First-principles data

According to DFT-LDA, a parallel bilayer of BN sliding from Ab Bc to Ab Ca stacking (at +2% biaxial strain, sites lettered from the bottom, anions in capitals) (remark: not checked against measurements; the LDA lacks long-range dispersion) has an interlayer adhesion energy of 10.34 meV/Å^2.
At the r2SCAN+rVV10 level, a 5-layer stack of WSe2 in AbA BcB AbA BcB CaC stacking (stacking order: bottom → top, anions: uppercase) (remark: not checked against measurements) shows a binding energy per interface between layers of 21.88 meV/Å^2.